DFT results

AgSr3HBrF3 [No. 44] | r2SCAN | modulus of rigidity 15 GPa | E-modulus 38 GPa
Zn6Ge5SiAs12 [I-4] | r2SCAN | modulus of rigidity 45 GPa | E-modulus 111 GPa